According to HSE06@PBE, the (110) surface of thortveitite-type In2Ge2O7 (C2/m) (10.6 Å film) has a theoretical direct gap E_g,dir of 3.385 eV. In the lab, bulk In2Ge2O7 (C2/m) shows a band gap of 4.43 eV.